Calculated properties

Crystal & Space group & Method & Result \\
\hline
ordered Mg₂.₇₅Zn₂.₂₅Cu & Cmmm & r²SCAN & plasma frequency 5.85 eV; rms Fermi velocity 8.76 ×10⁵ m/s; resistivity times mean free path 13.5 ×10⁻¹⁶ Ω m²; lowest plasma frequency 5.21 eV; highest plasma frequency 6.76 eV; resistivity times mean free path along best axis 10.8 ×10⁻¹⁶ Ω m² \\
MoW₂ & Fmmm & r²SCAN & interband ε2 (0.5 eV) 26; interband ε2 (0.75 eV) 27; interband ε2 (1 eV) 22; interband ε2 (1.25 eV) 18; interband ε2 (1.5 eV) 19; interband ε2 (2 eV) 28 \\
GaNiCoTi & F-43m & r²SCAN with spin–orbit coupling & orbital moments (spins along a, Ti) 0.009 μB; orbital moments (spins along a, Co) 0.039 μB; orbital moments (spins along a, Ni) 0.024 μB \\
UBaO₃ & Imma & r²SCAN+U & net magnetic moment 0.0 μB per atom \\
Np₃RhK₂O₁₂ & P1 & r²SCAN+U & net magnetic moment 0.1 μB per atom \\
Ag₄CuMg₅ & P4/mmm & r²SCAN & states at the Fermi level per eV per atom of its element (Cu 3d) 0.055; states at the Fermi level per eV per atom of its element (Ag 4d) 0.025 \\
Pt6InSb & P4/mmm & r²SCAN & absorption of a small sphere in water (400 to 700 nm) 9.1 μm²/μm³; absorption of a small sphere in water (700 to 1350 nm) 2.0 μm²/μm³ \\
La₅CaP₆ & C2/m & r²SCAN+rVV10 & mean interband ε2 from 800 to 2500 nm 7.2 \\
In₆MgSr & P4/mmm & r²SCAN & mean Bader basin volume (Sr) 22.2 Å³; mean Bader basin volume (Mg) 8.0 Å³; mean Bader basin volume (In) 32.7 Å³ \\
Ga₂Ni₂La & I4/mmm & r²SCAN & unscreened plasma energy of free electrons 5.22 eV; least unscreened plasma energy over polarisations 3.53 eV; lowest plasmon 13.43 eV; plasmonic quality −ε1/ε2 at 633 nm 0.49; sunlight absorbed by an opaque piece 37 %; daylight through a 10 nm film 33 % \\
Ta2SnB & P63/mmc & r²SCAN & plasma frequency 4.98 eV; rms Fermi velocity 5.55 ×10⁵ m/s; resistivity times mean free path 12.9 ×10⁻¹⁶ Ω m²; lowest plasma frequency 3.82 eV; highest plasma frequency 5.47 eV; resistivity times mean free path along best axis 10.6 ×10⁻¹⁶ Ω m² \\
NbTaLaGe₂ & I-4m2 & r²SCAN & electrons per atom (filled shells, La 5d) 2.1; band centre from the Fermi level (filled shells, La 5d) -2.63 eV; electrons per atom (filled shells, La 4f) 0.2; band centre from the Fermi level (filled shells, La 4f) -1.79 eV; electrons per atom (filled shells, Ta 5d) 4.0; band centre from the Fermi level (filled shells, Ta 5d) -1.97 eV \\